Calculated properties

formula & symmetry & case & theory & remark & calculated E$_{gap}$ [eV] \\
\hline
FeSeS(010) surface & P2$_{1}$/c & 11.0 Å film & HISS & doubtful: the k-points may have missed a band edge, or a crossing of bands & 2.32 \\